Calculated properties

When Mg2TiCu (I4/mmm) is calculated with r2SCAN, the electronic DOS in a window of about ±0.2 eV centered on the Fermi energy is 0.557 states/eV per atom. We ran optB88-vdW on CuRh3Al4 (Pmmm) and found that its electronic DOS in a window of about ±0.2 eV centered on the Fermi energy is 0.392 states/eV per atom. We ran r2SCAN on CrZnSn2O6 (R3) and found that its electronic DOS in a window of about ±0.2 eV centered on the Fermi energy is 0.173 states/eV per atom, its spin polarisation near the Fermi level is 64.71 % and its maximum site-projected spin moment is 2.987 μB. When TaNb2N3 (P4/mmm) is calculated with MS1, the electronic DOS in a window of about ±0.2 eV centered on the Fermi energy is 0.753 states/eV per atom. We ran LDA on Co2Pt2IrAl (P4mm) (lattice fixed to that of Co2Pt2NiAl) and found that its electronic DOS in a window of about ±0.2 eV centered on the Fermi energy is 1.092 states/eV per atom, its spin polarisation near the Fermi level is -33.37 % and its maximum site-projected spin moment is 1.760 μB. We ran optB88-vdW on ZrNbCN (P21/m) and found that its electronic DOS in a window of about ±0.2 eV centered on the Fermi energy is 0.335 states/eV per atom. We ran r²SCAN+SOC on Pd7Hg (Fm-3m) and found that its electronic DOS in a window of about ±0.2 eV centered on the Fermi energy is 1.405 states/eV per atom. We ran HSE06 on Mo2RhNi (Pmmm) and found that its electronic DOS in a window of about ±0.2 eV centered on the Fermi energy is 0.479 states/eV per atom and its ⟨vF⟩ is 5.419 10⁵ m/s.